First-principles data

Cd2AsCl (P3m1), +2% uniaxial strain along [0001], other dimensions held / DFT-PBEsol (remark: without LO-TO splitting) / highest phonon wavenumber at q = 0 (without LO–TO splitting) 213 cm⁻¹
FeSi-type manganese monosilicide / DFT (LDA) / DOS near E_F (about ±0.2 eV) 0.987 states/eV per atom / degree of spin polarisation around E_F -4.84 % / maximum local spin moment 0.522 Bohr magnetons [observed: ordered moment 0.4 μB (B20, for Mn, approximate, helical ordered state)]
arsenic telluride, nanosheet / DFT-PBE / electron affinity 4.2 eV
InGa3SeS3 (No. 156) / rSCAN (remark: doubtful: it includes the strain energy of another functional's geometry) / enthalpy of formation -0.7 eV atom⁻¹
tungsten molybdenum vanadium sulfide WMo2VS8 (No. 6) / r2SCAN+D3(BJ) / mass per unit volume 5.299 g/cm³ / average nearest-neighbor distance 2.382 Å / lattice parameter a 5.703 Å / cell length b 3.190 Å / cell length c 11.83 Å / conventional unit-cell parameter β 95.78 degrees
lanthanum niobate (No. 115) / DFT (r2SCAN) / directionally averaged hole effective mass (harmonic mean) 7.680 m0
Li4Mg intermetallic (No. 12), -1.5% biaxial strain in the (001) plane / DFT-PBEsol / lattice parameter a 13.76 Å / cell length b 4.857 Å / cell length c 3.005 Å / mass per unit volume 0.877 g/cm³ / average nearest-neighbor distance 2.844 Å / shortest Li–X distance (X in the first shell) 2.757 Å
barium zirconium titanium oxide Ba2ZrTiO6 (No. 99) / DFT-PBE / lattice parameter a 5.810 Å / cell length c 4.249 Å / mass per unit volume 5.902 g/cm³ / average nearest-neighbor distance 2.159 Å / shortest O–X distance (X in the first shell) 1.804 Å / maximum first-shell O–neighbour separation r_max 2.151 Å